Crystal	Symmetry	Method	Remark	Maximum zone-center phonon frequency (no LO-TO splitting) [cm⁻¹]
WCo₂Ni₂Al₅	R3m	PET-OMat-S (machine-learned potential)	without LO-TO splitting	355
HgZn₂S₂Se	P3m1	PBEsol	without LO-TO splitting	313
Nb₃Al₂	P4/mbm	PET-MAD-S 1.6 (machine-learned potential)	without LO-TO splitting	486
FeCu₃Ni₃	I4mm	PET-OMat-S (machine-learned potential)	without LO-TO splitting	276